compound, symmetry, theory, net magnetic moment [μB per atom]
Sr₂AlVO₆, Fm-3m, r²SCAN+rVV10, 0.00
Sr₂Be₂TiO₆, R-3m, DFT (r2SCAN), 0.00
V3SiN, Cmcm, DFT (r2SCAN), 0.00
La₂Cu₃As₃, P6₃22, DFT (r2SCAN), 0.00
orthorhombic perovskite LaGaO₃, -, DFT (r2SCAN), 0.00
B2 ScZn, Pm-3m, DFT (PBE), 0.00
IrAsSe, P213, r²SCAN+rVV10, 0.00
LaIrSi3, I4mm, DFT (PBEsol), 0.00
NbFeP, Pnma, DFT (r2SCAN), 0.00
SnMo₆Se₈ Chevrel phase, -, r²SCAN+rVV10, 0.00
Mg2Rh3Ir3C, R3m, DFT (r2SCAN), 0.00
Cs₃Cu₈Se₆, C2/m, DFT (PBE), 0.00